According to r2SCAN on HSE06 geometries, lithium on a lattice site in cubic diamond (C) (charge 0, spin 3/2, about C3v symmetry, nucleus: C with 3 C at 1.49 Å and 1 Li at 1.78 Å, 2.93 Å from the atom with the most spin, mean of 3 alike) (remark: in a test radical the isotropic part was over 25% off the all-electron value) has an isotropic ¹³C hyperfine coupling a of 40.2 MHz and an axial ¹³C hyperfine coupling b (A∥ = a + 2b) of 18.1 MHz.

According to r2SCAN on HSE06 geometries, substitutional magnesium on the silicon site in 3C-SiC [F4̄3m] (3C polytype, charge 0, spin 1, about C3v symmetry, nucleus: C with 3 Si at 1.84 to 1.86 Å and 1 Mg at 2.14 Å, with the most spin, mean of 3 alike) (remark: in a test radical the isotropic part was over 25% off the all-electron value) has an isotropic ¹³C hyperfine coupling a of 30.0 MHz and an axial ¹³C hyperfine coupling b (A∥ = a + 2b) of 19.2 MHz.

At the r2SCAN on HSE06 geometries level, a carbon–chlorine defect pair (C_Al–Cl_O) in alpha-Al₂O₃ (charge +1, spin 1/2, about C1 symmetry, nucleus: C with 3 O at 1.35 to 1.41 Å, part of the defect and with the most spin) (remark: in a test radical the isotropic part was over 25% off the all-electron value) shows an isotropic ¹³C hyperfine coupling a of 660 MHz and an axial ¹³C hyperfine coupling b (A∥ = a + 2b) of 80.9 MHz.